Computed values

An N atom (bonded to 1 H at 1.05 Å, 1 N at 1.52 Å and 2 Si at 1.92 to 1.96 Å; 1.5 Å from the defect's centre; 2.2 Å into the amorphous Si3N4 from the interface at the metal face (0001) of Al0.25Ga0.75N) at an N dangling bond (backed by two Si and one Ga) (charge +1; 1.4 Å into the amorphous Si3N4 from the interface at the metal face (0001) of Al0.25Ga0.75N) in a stack of Si3N4 on polar Al0.25Ga0.75N surfaces was studied in HSE06 ΔSCF (remark: atoms' shifts narrowly missed their lab check; one small model of the interface), where its change in the same atom's N 1s binding energy on introducing the defect equals 3.28 eV.